Q: What does PBEsol give for V$_2$BiYO$_8$ [I$\bar{4}$m2, #119] (+3% biaxial strain in the (110) plane)?
A: The energy difference ΔE with respect to the unstrained lattice is 11.55 meV per atom and the average in-plane stress (σ$_{xx}$ + σ$_{yy}$)/2 (tensile > 0) is 4.542 GPa.

Task: estimate the PBEsol result for antiperovskite SnCa$_3$O [Pm$\bar{3}$m, #221] (-0.75% biaxial strain in the (001) plane).
Answer: energy difference ΔE with respect to the unstrained lattice 0.899 meV per atom and average in-plane stress (σ$_{xx}$ + σ$_{yy}$)/2 (tensile > 0) -0.981 GPa